DFT results

Ir8Y3Sr in R3m, rhombohedral was studied in r²SCAN, where its worst-axis ρ_0λ equals 20.2 ×10⁻¹⁶ Ω m².

Within r²SCAN, NaBa3Os2O9 in P63/mmc is found to have a ħω_p of 0.57 eV, an rms Fermi velocity ⟨v_F²⟩^(1/2) of 0.80 ×10⁵ m/s, a product of electrical resistivity ρ and carrier mean free path λ of 133 ×10⁻¹⁶ Ω m², a plasma frequency along the direction where it is lowest of 0.48 eV, a maximum plasma energy ħω_p of 0.71 eV and a resistivity–mean free path product along the best axis of 92.0 ×10⁻¹⁶ Ω m².

Within r²SCAN, ZnRh2Fe in P4/mmm, tetragonal is found to have a mean Fe Bader volume of 10.1 Å^3, a mean Rh Bader volume of 16.2 Å^3 and a mean Zn Bader volume of 10.4 Å^3.

Within r²SCAN, Ti4Nb5In2 in C2/m is found to have a ħω_p of 2.94 eV, an rms Fermi velocity ⟨v_F²⟩^(1/2) of 2.64 ×10⁵ m/s, a product of electrical resistivity ρ and carrier mean free path λ of 16.3 ×10⁻¹⁶ Ω m², a plasma frequency along the direction where it is lowest of 2.06 eV, a maximum plasma energy ħω_p of 4.09 eV and a resistivity–mean free path product along the best axis of 8.93 ×10⁻¹⁶ Ω m².